Nb3TaVN5 (Cm, No. 8)
functional: r2SCAN meta-GGA
remark: doubtful: the average over energy may be far from the value at the Fermi level itself, and can even change the other way
near-Fermi-level density of states (DOS, window half-width ≈ 0.2 eV): 0.102 states/eV per atom

Mn3Pb (P63/mmc, No. 194), external pressure of 2 GPa
functional: HSE06 hybrid DFT
near-Fermi-level density of states (DOS, window half-width ≈ 0.2 eV): 0.428 states/eV per atom
spin polarisation near the Fermi level: -42.75 %
largest local spin magnetic moment μ_spin: 4.331 Bohr magnetons

TiGa2 (Cmmm, No. 65)
functional: DFT-LDA
near-Fermi-level density of states (DOS, window half-width ≈ 0.2 eV): 0.409 states/eV per atom

B2 TiCo (Pm-3m)
functional: HSE06 hybrid DFT
remark: doubtful
near-Fermi-level density of states (DOS, window half-width ≈ 0.2 eV): 0.312 states/eV per atom
spin polarisation near the Fermi level: 61.95 %
largest local spin magnetic moment μ_spin: 1.723 Bohr magnetons

AlB2-type YSi2
functional: r2SCAN meta-GGA
near-Fermi-level density of states (DOS, window half-width ≈ 0.2 eV): 0.552 states/eV per atom
mean magnitude of the group velocity on the Fermi surface: 7.400 10⁵ m/s

Y4LuP5 (I4/m, No. 87)
functional: vdW-DF2
near-Fermi-level density of states (DOS, window half-width ≈ 0.2 eV): 0.095 states/eV per atom

HfZrTa2N4 (R3m, No. 160)
functional: r2SCAN meta-GGA
near-Fermi-level density of states (DOS, window half-width ≈ 0.2 eV): 0.371 states/eV per atom

Sr3Mg3In2Ga (P-62m)
functional: r2SCAN meta-GGA
remark: doubtful
near-Fermi-level density of states (DOS, window half-width ≈ 0.2 eV): 0.586 states/eV per atom